First-principles data

## YbIr$_{2}$Si$_{2}$ (space group #139)
r²SCAN results
net magnetization: 0.036 T
spin polarisation at the Fermi level: -50 %

## Eu$_{4}$Ir (space group #141)
r²SCAN results
net magnetization: 1.97 T
spin polarisation at the Fermi level: 46 %

## Tl$_{2}$UPu$_{2}$S$_{6}$ (space group #12)
r2SCAN+rVV10 results
net magnetization: 0.44 T

## Rb$_{2}$KMnCl$_{6}$ (space group #14)
r2SCAN+U+rVV10 results
net magnetization: 0.16 T